{"formula": "TaNi4Pt", "sg": "F-43m", "xc": "r²SCAN", "average Bader charge of Ta [e]": 1.61, "average Bader charge of Ni [e]": -0.18, "average Bader charge of Pt [e]": -0.88}